DFT results

* CaCu5-type lanthanum pentanickel: DFT-r2SCAN spin moment of Ni 0.50 μB